Simulation summary

Co3Pt in Pm-3m, (111) surface, 4.2 Å film / r2SCAN meta-GGA / density of states N(E) averaged over approximately E_F ± 0.2 eV: 0.866 states/eV per atom / electron spin polarization in an energy window around E_F: -61.08 % / maximum local spin moment: 2.072 Bohr magnetons
PdAu(10-10) slab in R-3m, 6.5 Å thin film / revPBE / density of states N(E) averaged over approximately E_F ± 0.2 eV: 0.855 states/eV per atom
V2WTi in Fm-3m / DFT (PBE) / density of states N(E) averaged over approximately E_F ± 0.2 eV: 1.687 states/eV per atom / average band velocity magnitude at E_F: 3.746 10⁵ m/s
Ru in Fm-3m, (001) surface, 9.4 Å film / DFT (PBE) / density of states N(E) averaged over approximately E_F ± 0.2 eV: 1.503 states/eV per atom
rock-salt HfN in Fm-3m, (001) surface, 6.8 Å film / PW91 / density of states N(E) averaged over approximately E_F ± 0.2 eV: 0.337 states/eV per atom
AlSb (aluminium antimonide), (100) thin film, ≈14 Å thick, Sb → Bi substitution at the outermost Sb sites / r2SCAN+rVV10 / density of states N(E) averaged over approximately E_F ± 0.2 eV: 0.404 states/eV per atom
alpha-chromium metal(001) slab, 10.0 Å thin film / RPBE (remark: doubtful) / density of states N(E) averaged over approximately E_F ± 0.2 eV: 1.298 states/eV per atom
Mo2AsP in Pmn21, (100) surface, 4.9 Å film / DFT (PBEsol) / density of states N(E) averaged over approximately E_F ± 0.2 eV: 0.598 states/eV per atom
delta-Pd2Al3(0001) slab in P-3m1, 5.2 Å thin film / DFT (PBE) / density of states N(E) averaged over approximately E_F ± 0.2 eV: 0.366 states/eV per atom
rutile-type ruthenium oxide(100) slab, 6.7 Å thin film / DFT (PBEsol) / density of states N(E) averaged over approximately E_F ± 0.2 eV: 0.706 states/eV per atom
PdSe (palladium monoselenide) in P63/mmc / DFT (PBEsol) / density of states N(E) averaged over approximately E_F ± 0.2 eV: 0.459 states/eV per atom / average band velocity magnitude at E_F: 4.867 10⁵ m/s
In2Te3 (diindium tritelluride) in R-3m, two-dimensional (2D) nanosheet, layer count 1 / r2SCAN+rVV10 / density of states N(E) averaged over approximately E_F ± 0.2 eV: 0.304 states/eV per atom
CdSe in Fm-3m, (001) surface, 8.6 Å film / DFT (PBE) / density of states N(E) averaged over approximately E_F ± 0.2 eV: 0.193 states/eV per atom
PtCu in C2/m, (100) surface, 6.6 Å film / DFT (PBEsol) / density of states N(E) averaged over approximately E_F ± 0.2 eV: 0.914 states/eV per atom
CoNi(10-10) slab in R-3m, 4.2 Å thin film / DFT (PBEsol) / density of states N(E) averaged over approximately E_F ± 0.2 eV: 1.407 states/eV per atom / electron spin polarization in an energy window around E_F: -78.13 % / maximum local spin moment: 1.841 Bohr magnetons
Ni3Ga2Sn2(001) slab in C2/m, 14.7 Å thin film / DFT-LDA / density of states N(E) averaged over approximately E_F ± 0.2 eV: 0.407 states/eV per atom